Calculated properties

When the etch step *PH + HCl(g) → Cl (on 2 In) + *PH-H (HCl splitting its H-Cl bond) on InP(100)-(2 × 2) P-dimer surface, each dimer holding one H (1.39 nm² supercell) is calculated with HSE06-D3(BJ)//r²SCAN+rVV10 (remark: not checked against measurements), the Ea from the adsorbed state is 0.74 eV, the TS energy relative to separated reactants is 0.30 eV and the reverse activation barrier, Ea,rev is 1.24 eV.
When Pca2_1 HfO₂:Sr with 3.12% Sr on the cation sublattice and 1.56% compensating plus 1.56% uncompensated V_O on the O sublattice (0 GPa, one Hf₃₁SrO₆₂ quasirandom supercell, spatially uniform +P to −P switching, tetragonal pathway) is calculated with PBEsol (remark: the same calculation in r2SCAN+rVV10 missed its lab check; the tetragonal structure is distorted; real films switch at far lower fields), the intrinsic coercive field from the maximum slope of the switching path, forward is 16.2 MV/cm and the intrinsic coercive field from max. dE/dP along the path, backward switching is 12.5 MV/cm.
When Al(C₂H₅)₂I on θ-CuAl₂(101), Al/Cu termination is calculated with rev-vdW-DF2 (remark: this method missed its lab check; a bond is so stretched that an adsorbate may be little more than its pieces), the adsorption energy (negative values indicate binding) is -1.67 eV and the formation energy ΔEf with respect to solid aluminum and gaseous CH₄, HI and H₂ is 0.16 eV.
We ran ωB97M-V/SMD//B3LYP-D4 on SiF₃-Si(SiH₃)₂GeH₃ as a SiGe cluster model, Si-Si bond oxidized by CH3CO3H(aq) (3 additional explicit water molecules, 1 M etchant, stepwise oxidation) (remark: this method missed its lab check) and found that its Gibbs free energy of the reactant complex relative to the separated reactants at 25 °C is 24.3 kJ mol⁻¹, its G(TS1) − G(separated reactants) for Si–O bond formation with H transfer at 25 °C is 31.7 kJ mol⁻¹, its free energy of the adduct intermediate relative to the isolated reactants at 25 °C is 22.2 kJ mol⁻¹, its Gibbs free energy of TS2 (Si–O formation, Si–Si and O–O cleavage, H transfer) relative to the separated reactants at 25 °C is 42.8 kJ mol⁻¹ and its relative Gibbs energy of the post-reaction complex (25 °C, separated reactants as zero) is -488.8 kJ mol⁻¹.
We ran ωB97X-D3(BJ) on the transition state of the gas-phase abstraction MoH2(EtCp)2 + OH → MoH2(cyclo[C(CH2CH2)CHCHCHCH])(EtCp) + H2O (reaction path with spin multiplicity 2) and found that its magnitude of the imaginary wavenumber is 717 cm-1, its sum of Hirshfeld charges on the atoms of the first reactant is 0.10 e and its integrated spin density on the atoms of reactant 1 is 0.36.
We ran HSE06 on r²SCAN geometries on an O atom (bonded to 3 Ga; 3.59 Å from the defect) (the lower in coupling of 2 such) at interstitial H (charge -1; as a hydroxyl; nearest metals Ga at 2.4 Å, Ga at 2.5 Å, Ga at 2.7 Å, Ga at 2.9 Å and Ga at 3.2 Å) in amorphous-phase Ga₂O₃ (remark: such values missed their lab check; a learned potential made the glass; metals trap two of the electrons; includes a lasting rearrangement of the glass) and found that its nuclear quadrupole coupling constant C_Q of ¹⁷O is -5.25 MHz.
When an ordered monolayer of the amine C10H6F17N (R-NH2 → RNH2*, R = 1H,1H,2H,2H-perfluorodecyl) on adsorbate-free rutile-type SnO₂(110) is calculated with rev-vdW-DF2 (remark: this kind of calculation missed its lab check; sensitive to the slab's thickness), the surface coverage that minimizes the energy per molecule (out of 1.86, 2.33 and 3.11) is 2.33 molecules/nm².
When the band of the scissor of SiH2 bonded to C and Si (one mode per cell) at the reacting site after the step SiH3CH3(g) → SiH2CH3* + H* (at the two atoms of one dimer (bare Si and bare Si)) on clean Si₀.₂₅Ge₀.₇₅(001)-(2×1) surface (2.5 nm² surface cell) is calculated with PBEsol (remark: the product may have lower forms), the harm. freq. is 884 cm-1.
We ran RPBE on r²SCAN geometries on Co impurity in Pd₂Si (palladium silicide) (P-62m) (Δμi ≤ 0 and vacancy E_f ≥ 0 as the only bounds on the rich limits, no limits from other compounds) (remark: the same calculation in r2SCAN missed its lab check; this route is in doubt) and found that its equilibrium activation energy Q for diffusion via Pd vacancies in the Pd-rich limit, measured from its lowest-energy site is 3.25 eV and its equilibrium activation energy for diffusion by the Pd vacancy mechanism, relative to its most stable site (Si-rich limit) is 1.80 eV.
When a single Cu adatom on Al(111) with 0.25 ML Pb substituted into the top layer is calculated with transition-state theory on r²SCAN+rVV10 (remark: not checked against measurements; the adatom is metastable, as it's lower once it enters or rearranges the surface; the added element's arrangement is assumed), the surface-diffusion hop rate per path, lowest-barrier direction, 25 °C is 0.24 s⁻¹, the surface-diffusion hop rate per path, lowest-barrier direction, 100 °C is 110 s⁻¹, the surface-diffusion hop rate per path, lowest-barrier direction, 250 °C is 120000 s⁻¹ and the surface-diffusion hop rate per path, lowest-barrier direction, 400 °C is 5.6e+06 s⁻¹.
We ran rev-vdW-DF2 on the transition state for diffusion of F into the Si-terminated hexagonal MoSi2(10-11) surface (the least strongly bound of 5.6 F/nm² adsorbed atoms (4 per cell), the others staying on the surface, on the path between its preferred site in the top 2.15 Å and its preferred site 2.15 to 4.3 Å below the surface) (remark: rough, as the saddle is mainly a motion of other atoms; the saddle leads to a state with a displaced host atom) and found that its F vibrational frequency (lower of two transverse modes, frozen lattice) is 291 cm-1 and its wavenumber ν̃ of the higher of two localised F modes across the path in a static lattice is 437 cm-1.
When non-polar orthorhombic (Pbcn) HfO2 with Al on 6.25% of the cation sites and Ta on 6.25% of the cation sites (clamped to the polar phase's (001) plane at 0% biaxial strain, in its own lowest orientation, one quasi-random Hf28Al2Ta2O64 cell) is calculated with r2SCAN (remark: not checked against measurements), the energy relative to the polar orthorhombic Pca2_1 film is 18.4 meV per formula unit.
When an N atom (bonded to 2 C and Hf, and to W of the surface) of intact adsorbed HfCp(NMe2)3 on bare W(110) surface (θ = 0.88 nm⁻²) is calculated with r²SCAN ΔSCF on r²SCAN+rVV10 geometries (remark: its lab check passed, but had no case like this; partly dissociated, with a bond stretched by over 18%), the N 1s core-level binding energy (CLBE, Fermi-level reference, aligned to one measured peak) is 398.47 eV.
We ran transition-state theory on HSE06//r²SCAN+rVV10 with r²SCAN+rVV10's prefactor on a single Fe adatom on monolayer h-BN (remark: the same calculation in r2SCAN+rVV10 missed its lab check on barriers; it may desorb before it hops) and found that its surface-diffusion hop rate per path, lowest-barrier direction, 25 °C is 1.7e+10 s⁻¹ and its surface-diffusion hop rate per path, lowest-barrier direction, 100 °C is 4.2e+10 s⁻¹.
When the reaction PtF6(g) + 3 Zn(C2H5)2(g) → Pt(s) + 3 Zn(g) + 6 C2H4(g) + 6 HF(g) is calculated with ωB97M(2) with measured sublimation enthalpies (remark: the same calculation in ωB97M-V missed its lab check), the reaction enthalpy ΔH at T = 298 K is -4.39 eV.
When the Heᵢ defect in Ta (tantalum) (P4₂/mnm) (energetically preferred site, He with 4 neighboring Ta) is calculated with r2SCAN, the QTAIM atomic charge q(He) is -0.20 e and the He Bader volume is 4.2 Å3.
When C₂H₄ on the 2×1 reconstructed Si(100) surface terminated by one F per dimer atom (associative (non-dissociative) adsorption at 0.85 nm⁻²) is calculated with HSE06-D3//r²SCAN+rVV10 (remark: not checked against measurements; at best metastable, as a reacted form is lower in r2SCAN+rVV10), the E_ads (negative for stable adsorption) is -0.21 eV.
When subsurface interstitial N under the stepped Rh(211) surface (1.4 N atoms/nm², most stable site 2.15 to 4.3 Å deep) is calculated with r²SCAN+rVV10 on rescaled rev-vdW-DF2 geometries (remark: the same calculation in rev-vdW-DF2 missed its lab check on pure metals; the slab may have a lower magnetic state), the incorporation energy of N with μ_N = E(NH₃) − 3/2 E(H₂) (gas-phase molecules, negative when exothermic) is 2.63 eV and the ΔE vs. N(ads) is 2.50 eV.
When the Os_{Al} defect in ScAl (Pm-3m) is calculated with PBEsol on r²SCAN geometries (remark: not checked against measurements), the solution energy of Os relative to bulk Os and bulk Al is -0.38 eV.
When an O atom (bonded to 1 In and 2 Ga; 3.08 Å from the defect) at an O vacancy (charge 0; the missing O was bonded to 1 In and 3 Ga; nearest metals Ga at 1.5 Å, Ga at 2.0 Å, Ga at 2.4 Å, In at 2.5 Å and Ga at 3.2 Å) in amorphous In-Ga-Zn oxide (In:Ga:Zn = 1:4:1) is calculated with HSE06 on r²SCAN geometries (remark: such values missed their lab check; a learned potential made the glass), the nuclear quadrupole coupling constant C_Q of ¹⁷O is 5.89 MHz.
We ran PBEsol (partly with r²SCAN force constants) + T-matrix and Boltzmann transport on the Ta_{Ge} defect in Ge (germanium) (q = +1, Ta relaxed off-site to a vacancy–interstitial-like geometry, no electron–phonon scattering, defect density 1e20 cm⁻³) (remark: the same calculation in r2SCAN missed its lab check on dopants that give free carriers; from a small supercell, whose images affect the defect strongly; the host's gap nearly or wholly closes in this functional; the force constants are rough; sensitive to a small gap between the defect's levels) and found that its reduction in lattice thermal conductivity at room temperature is 61 % and its extra thermal resistivity at room temperature is 32 m K/kW.
We ran rev-vdW-DF2 on an ordered monolayer of the thiol C11H24OS (R-SH → RS* + H*, R = 11-hydroxyundecyl, H* on a surface anion) on pristine (10-10) face of AlN (Γ = 2.59 molecules nm⁻², 2/cell) (remark: this kind of calculation missed its lab check; such tilts were far too large) and found that its mean θ_tilt (tail axis to surface normal) is 62.5 °.
We ran r²SCAN+rVV10 on a shorted capacitor of polar (Pca21) ZrO2 (001) between Ti-ended TiC(111) electrodes (8 cation planes thick, rock-salt TiC strained to fit the film, abrupt single-domain model, polarization counted from cubic fluorite, planes counted from the interface that the polarization points away from) (remark: not checked against measurements; the film became distorted at an interface) and found that its layer-resolved density of states at EF for cation layer 7 is 0.12 per eV per cation and its layer-resolved density of states at EF for cation layer 8 is 0.32 per eV per cation.
We ran r2SCAN on hexagonal ZnO (P63mc) in which B substitutes for 1.39% of the Zn (dopant concentration 5.9×10²⁰ cm⁻³) (periodic dopants in charge state q = 0, undoped lattice parameters from r2SCAN, w/o SOC) (remark: the same calculation in HSE06 missed its lab check) and found that its EF − E_VBM is 2.077 eV, its blue shift of the absorption edge is 0.932 eV, its m*_opt (electrons) is 0.398 m0 and its unscreened plasma energy ħω_p is 1.43 eV.
We ran LDA on ferroelectric orthorhombic ZrO₂ (space group Pca21) with 1.56% of the anion sites occupied by S (no applied stress or strain, modeled with a Zr₃₂O₆₃S cell) (remark: not checked against measurements) and found that its direction-averaged optical permittivity is 5.63.
We ran HSE06 on Sr_{Hf}–Sr_{Hf} in ordered Hf₀.₅Zr₀.₅O₂ (Pc) (polar orthorhombic phase, Hf and Zr in alternate (001) planes, charge -1, spin 1/2, about C1 symmetry, nucleus: Zr with 7 O at 2.02 to 2.29 Å, 3.99 Å from the atom with the most spin) (remark: this charge is never the stable one; the isotropic part lacks core polarization) and found that its ⁹¹Zr dipolar hyperfine term T (A∥ = a_iso + 2T) is -5.81 MHz.
When the reaction B-O + CH3OH → B-OCH3 + H-O of one molecule with one B-O bond in borophosphosilicate glass with three B and two P to 14 Si (modelled as Si28B6P4O75) (at one 1.37 Å bond picked for a low transition state, with the attacked B bonded to 3 O, and the leaving O to 1 B and 1 Si at an angle of 125° to the bond, with the molecule beside it, before it reacts) is calculated with r²SCAN+rVV10 (remark: the glass is a bond-switching model), the internuclear distance r between the attacked boron and the leaving oxygen is 1.43 Å, the d(B–O) between the attacked atom and the O from the molecule is 1.69 Å, the d(O_molecule–H_transferred) is 0.97 Å and the distance of the transferred hydrogen atom from the leaving oxygen atom is 2.37 Å.
When scission of surface-bound Hf(NH₃)F into surface-bound HfF and NH₃ on the Hf/N termination of HfN(100) is calculated with harmonic transition-state theory on RPBE//rev-vdW-DF2, the log10 kf(200 °C) in s⁻¹ is 3.1, the log10 kf(300 °C) in s⁻¹ is 4.8, the log10 kf(400 °C) in s⁻¹ is 6.1 and the log10 kb (s⁻¹ per site, unit coverages) at 300 °C is 3.6.
We ran r2SCAN on Zn substituting for Al at the Al core of a 30° Shockley partial in AlP (aluminum phosphide) (F-43m) (Burgers vector 1/6⟨112⟩, line along ⟨110⟩, glide plane (111), core structure: glide set, with its core atoms paired along the line, one defect per 15.5 Å of line) and found that its Zn nearest-neighbour distance at the dislocation core (q = +1) is 2.28 Å, its Loewdin partial charge of the zinc atom at the dislocation core, for overall defect charge +1 is 1.24 e, its distance r from the core center, most stable site, charge state +1 is 0.6 Å and its Voronoi excess volume, before segregation, of its most favourable core site at charge +1 is 3.0 %.
When GaSb (gallium antimonide) (F-43m) (compressed along the [111] axis, cell otherwise free to relax) is calculated with RPBE (remark: past the first instability in r2SCAN), the compressive true stress σ_true at 16% compressive strain is 11.4 GPa, the compressive true stress σ_true at 17% compressive strain is 11.7 GPa, the compressive true stress σ_true at 18% compressive strain is 11.7 GPa, the compressive true stress σ_true at 19% compressive strain is 11.5 GPa and the compressive true stress σ_true at 20% compressive strain is 10.7 GPa.
We ran r²SCAN + harmonic transition-state theory on Oᵢ diffusion in Ta₅N₆ (P6₃/mcm) (along the [001] axis of most rapid transport, exposed to H₂O and H₂ at 1 bar each, treated as a dilute solid solution with no compound precipitation) (remark: not checked against measurements; the real crystal is probably full of vacancies, unlike this ideal one; a lower path may have been missed) and found that its log₁₀ of the permeability Φ (atoms m⁻¹ s⁻¹) at 100 °C is -46.8, its log₁₀ of the permeability Φ (atoms m⁻¹ s⁻¹) at 400 °C is -16.9 and its log₁₀ of the permeability Φ (atoms m⁻¹ s⁻¹) at 800 °C is -2.8.
When Sc- and V-codoped o-HfO₂ (Pca2₁), Sc at 3.12% and V at 3.12% of the cation sublattice (0 GPa, one Hf₃₀ScVO₆₄ quasirandom supercell, spatially uniform +P to −P switching, tetragonal pathway) is calculated with PBEsol (remark: the same calculation in r2SCAN+rVV10 missed its lab check; real films switch at far lower fields), the intrinsic coercive field from the maximum slope of the switching path, forward is 16.2 MV/cm and the intrinsic coercive field from max. dE/dP along the path, backward switching is 15.2 MV/cm.